Simulation summary

crystal	symmetry	system	method	remark	result
SrCa3Cu4	P3m1	-	HISS	-	DOS near EF (about ±0.2 eV) 0.469 states/eV per atom
MgPt2Ni	No. 139	-	r2SCAN+rVV10	-	DOS near EF (about ±0.2 eV) 0.679 states/eV per atom; mean Fermi velocity ⟨vF⟩ 3.652 10⁵ m/s; spin polarization P close to the Fermi level -60.78 %; largest local magnetic moment (spin contribution) 1.051 Bohr magnetons
δ-TiH2	Fm-3m	-	DFT (LDA)	doubtful: the average over energy may be far from the value at the Fermi level itself, and can even change the other way	DOS near EF (about ±0.2 eV) 0.582 states/eV per atom
MgSc2N	No. 194	(10-10) face, 5.5-Å-thick slab	DFT-r2SCAN	doubtful	DOS near EF (about ±0.2 eV) 0.920 states/eV per atom
Ir4Co5	No. 139	(100) face, 7.7-Å-thick slab	DFT-PBEsol	-	DOS near EF (about ±0.2 eV) 1.363 states/eV per atom; spin polarization P close to the Fermi level -12.39 %; largest local magnetic moment (spin contribution) 1.914 Bohr magnetons
Ti3In2	No. 166	(10-11) face, 11.7-Å-thick slab	DFT-r2SCAN	doubtful	DOS near EF (about ±0.2 eV) 0.609 states/eV per atom; spin polarization P close to the Fermi level 7.75 %; largest local magnetic moment (spin contribution) 1.074 Bohr magnetons
MgPd5Al4	No. 123	(110) face, 4.3-Å-thick slab	DFT-PBEsol	doubtful	DOS near EF (about ±0.2 eV) 0.456 states/eV per atom
ZrNiSi	No. 44	(100) face, 7.8-Å-thick slab	DFT (LDA)	-	DOS near EF (about ±0.2 eV) 0.789 states/eV per atom